DFT results

When ZrCl4 adsorbed on Ir(111), with a quarter layer of O in fcc hollows (2×2) (coverage 0.98 per nm², intact) is calculated with rev-vdW-DF2, the shortest Zr_ads–Ir_surf bond distance is 2.83 Å.
We ran transition-state theory on r2SCAN-D4//PBE0-D3(BJ) on the gas-phase reaction AlCl2(O2CH) → AlHCl2 + CO2 (remark: not checked against measurements; the saddle lies below the separated products) and found that its log10(k∞/s⁻¹) at 200 °C is -5.6, its log10(k∞/s⁻¹) at 300 °C is -2.2 and its log10(k∞/s⁻¹) at 400 °C is 0.2.
When bismuth ad-atom on a free-standing InSe sheet one layer thick is calculated with HSE (remark: the spin is unsure; such sites, shapes and spins missed their lab check), the total spin magnetisation (q = -1) is 2 μ_B.
When the first transition state in the aqueous oxidation of the Si-Ge bond of Si(GeH3)3-GeH3 (a cluster model of SiGe) by H2O2 (3 further explicit waters, etchant at 1 mol/L, multistep oxidation; at this point: Si-O forms and 2 H transfers) is calculated with ωB97M-V/SMD//B3LYP-D4, the bond order (Wiberg) of the Si–Ge linkage to the departing fragment is 0.95, the intrinsic atomic orbital (IAO) charge on the Si center is 0.27 e, the IAO charge on the leaving Ge is 0.21 e and the Wiberg bond index of the forming Si–O bond is 0.28.
When the first intermediate in the aqueous cleavage of the Si-O bond of SiF3-OAs(OH)2 (a cluster model of arsenic-doped oxide) by OH⁻ (3 further explicit waters, etchant at 1 mol/L, associative path; at this point: adduct) is calculated with ωB97M-V/SMD//B3LYP-D4, the bond order (Wiberg) of the Si–O linkage to the departing fragment is 0.69, the intrinsic atomic orbital (IAO) charge on the Si center is 1.98 e and the IAO charge on the leaving O is -0.95 e.
We ran B3LYP-D4/C-PCM on the aqueous cleavage of the Si-O bond of Si(OSiH3)2(OH)-OSiH3 (a cluster model of SiO2) by H3PO4 with H3O⁺ (3 further explicit waters, etchant at 1 mol/L, its parts already together, associative path) (remark: this method missed its lab check) and found that its free energy difference at 25 °C between the two points that fix the ωB97M-V barrier (upper minus lower) is 66.8 kJ/mol.
When the reaction Ru(cyclo[C(CH2CH2)CHCHCHCH])(EtCp)* → Ru(EtCp)* + cyclo[C(CH2CH2)CHCHCHCH]* on Ru(10-11) is calculated with optB88-vdW//rev-vdW-DF2 (remark: this method puts whole depositions too far uphill), the reaction energy at infinite separation of the adsorbed species is -0.82 eV.
We ran harmonic transition-state theory on optB88-vdW//rev-vdW-DF2 on the reaction CH3NC* + O* → CH2NC* + OH* on Ni(111) (remark: the same calculation in rev-vdW-DF2 missed its lab check on barriers) and found that its log10 of the forward reaction rate per site in s⁻¹ at unit coverages and 200 °C is 0.3, its log10 of the forward reaction rate per site in s⁻¹ at unit coverages and 300 °C is 2.3, its log10 of the forward reaction rate per site in s⁻¹ at unit coverages and 400 °C is 3.7 and its common logarithm of the rate constant of the back reaction in s⁻¹ per site, at 300 °C and unit coverages is 8.0.
When polar orthorhombic (Pca21) Hf0.5Zr0.5O2 with Te on 3.12% of the cation sites (stress-free, one quasi-random Zr16Hf15TeO64 cell, single domain, axis 1 the long one and 3 along the polarization as counted from fluorite) is calculated with r2SCAN+rVV10 (remark: not checked against measurements), the elastic tensor component C44 is 93 GPa, the elastic tensor component C55 is 94 GPa and the elastic tensor component C66 is 129 GPa.
We ran LAK + Boltzmann transport with a constant relaxation time on B33 PtHf [Cmcm, orthorhombic] (r2SCAN structure, axes a < c < b) (remark: the same calculation in r2SCAN missed its lab check on Hall coefficients for a constant mean free path; the lattice has imaginary phonons at 295 K in one or more functionals) and found that its initial slope dρ_H/dB of the ordinary Hall resistivity for B ∥ a at 295 K (negative if electron-like) is -6.44 ×10⁻¹⁰ m³/C, its ordinary low-field Hall coefficient R_H for B ∥ b at 295 K (negative for electrons) is -1.92 ×10⁻¹⁰ m³/C, its low-field ordinary Hall coefficient R_H at 295 K for B ∥ c is -3.14 ×10⁻¹⁰ m³/C and its directional mean of the ordinary Hall coefficient for ω_cτ ≪ 1 at 295 K (R_H < 0 for electrons) is -3.83 ×10⁻¹⁰ m³/C.
When the gas-phase reaction TiCl3I → TiCl3 + I is calculated with PBE0-D3(BJ), the initial-state Ti-I bond length for the ligand that is lost is 2.532 Å, the total Mayer-Wiberg bond order to the leaving ligand is 1.17, the compliance-based force constant of the bond that breaks is 180 N/m, the Bader charge of the leaving ligand in the reactant is -0.41 e and the ΔE_elec for dissociation into unrelaxed fragments is 286 kJ/mol.
We ran B3LYP-D4/C-PCM on TS2 (SiF₃-OSiH₃ + HCl, Si–O cleavage, SiO₂ cluster model, aq.) (3 further explicit waters, etchant at 1 mol/L, its parts already together, associative path; at this point: H transfer) and found that its Si–O distance to the leaving group is 1.698 Å and its magnitude of the imaginary wavenumber is 91 cm^-1.
We ran HSE06 + transition-state theory with r2SCAN prefactors on interstitial hydrogen in amorphous InGaZnO₄ quenched at 3 K/ps (168-atom sample no. 8) (remark: a learned potential made the glass; the activation energy is too high, to judge by measurements) and found that its log10 D (cm²/s) at 100 °C, q = +1 is -19.1, its log10 D (cm²/s) at 200 °C, q = +1 is -15.4, its log10 D (cm²/s) at 300 °C, q = +1 is -13.0 and its log10 D (cm²/s) at 400 °C, q = +1 is -11.3.
We ran harmonic transition-state theory on rev-vdW-DF2 on *AlH(CH₃)₂ + *TiI₄ → *AlH(CH₃)₂I + *TiI₃ on Al-terminated Al₃Ti(110) (remark: this method missed its lab check on barriers; a bond is so stretched that an adsorbate may be little more than its pieces) and found that its common logarithm of the rate constant of the back reaction in s⁻¹ per site, at 300 °C and unit coverages is 9.9.
We ran scalar-relativistic ωB97M-V on a pair of neutral H and Nb atoms in vacuum (lowest electronic state found, relative to the separate atoms) (remark: not checked against measurements) and found that its potential energy of interaction with the atoms 1.2 Å apart is 1.170 eV, its potential energy of interaction with the atoms 1.3 Å apart is -0.467 eV and its potential energy of interaction with the atoms 1.4 Å apart is -1.530 eV.
When gas-phase silyl group transfer between Ta(CH₃)₃Cl₂ and SiH₄ producing Ta(SiH₃)(CH₃)₂Cl₂ and CH₄ is calculated with PW6B95-D3(BJ)//ωB97X-D3(BJ) (remark: not checked against measurements), the enthalpy change from reactants to products at 298 K is -12.6 kJ/mol.
When the carbon–fluorine complex (C(Al)–F(O)) in alpha-alumina [R3̄c, rhombohedral] (charge 0, C1 symmetry) is calculated with PBEsol at r2SCAN's lattice, the mean C–O distance (defect C to 3 O neighbours) is 1.495 Å and the mean F–Al distance (defect F to 2 Al neighbours) is 1.863 Å.
We ran ωB97M(2)//PBE0-D3(BJ) on the gas-phase reaction CH2CCHCCH → CHCCHCCH + H (remark: not checked against measurements) and found that its molar enthalpy of reaction at 298 K is 357.1 kJ/mol.
We ran HSE06 on r2SCAN geometries on SnO₂ (P42/mnm) heavily doped with P to 1.1×10²¹ cm⁻³ (4.17% substitution of Sn) (periodic array of neutral dopants, at the undoped r2SCAN lattice, no spin-orbit coupling) (remark: not checked against measurements) and found that its ratio of doped to pristine band group velocity at the Fermi level, with supercell folding corrected for is 1.03, its band-unfolding weight on the Fermi surface is 96 %, its P-projected weight of the band at E_F is 2.4 % and its projection of the pristine host band onto the atom the dopant replaces, at the Fermi surface is 2.3 %.
We ran HSE06-D3(BJ)//r2SCAN+rVV10 on the reaction O-H* + Hf(NEtMe)4 → O-Hf(NEtMe)3* + HNEtMe (Hf(NEtMe)4 = tetrakis(ethylmethylamido)hafnium) on amorphous MoO₃, OH coverage 4.1 nm⁻² (native MoOx model) (1.46 nm² cell) (remark: not checked against measurements; one patch of a glass that a learned potential made) and found that its ΔE_r for forming the adsorbed products from the non-interacting reactants is -2.48 eV, its reaction energy from the separated reactants to the separated products is -1.73 eV and its energy cost of desorbing the volatile by-product is 0.75 eV.
We ran r2SCAN+rVV10 on InCp adsorbed on bare β-Ga2O3(010) (coverage 0.73 per nm², intact) (remark: partly dissociated, with a bond stretched by over 18%; the surface is metastable, as it has a lower form) and found that its Bader net charge on the adsorbed molecule or its fragments is 0.46 e and its adsorption-induced vacuum level shift is -0.99 eV.
When an unsupported 4-cation-layer slab model of the rutile (P42/mnm) GeO₂ (100) surface (bare) is calculated with LDA on r2SCAN+rVV10 geometries (remark: not checked against measurements), the surface formation energy (mean of both faces) is 1.37 J m-2, the energy relative to bulk rutile (P42/mnm) is 541.2 meV per cation and the absolute vacuum-level difference between the two surfaces is 0.00 eV.
When the etch step *HfBr + HBr(g) → *HfBr-Br + H (on 1 O) (HBr splitting its H-Br bond; once the site has reacted with 1 HBr) on clean amorphous HfO₂ surface (1.19 nm² cell) is calculated with rev-vdW-DF2//r2SCAN+rVV10 (remark: not checked against measurements; one patch of a glass that a learned potential made), the ΔE_ads before reaction (negative if bound) is -0.61 eV.
We ran r²SCAN on nitrogen incorporated in place of oxygen in an amorphous oxide of In, Ga and Zn in the atomic ratio 4:2:3 (remark: a learned potential made the glass; not checked against measurements, and a related check on crystals missed; a single hole may be bound too weakly) and found that its site-to-site variation (standard deviation) of the +1/0 defect level is 0.23 eV, its site-to-site variation (standard deviation) of the 0/-1 defect level is 0.32 eV, its site-to-site standard deviation of the charge transition level ε(+1/0) relative to the VBM is 0.24 eV and its site-to-site standard deviation of the charge transition level ε(0/-1) relative to the VBM is 0.32 eV.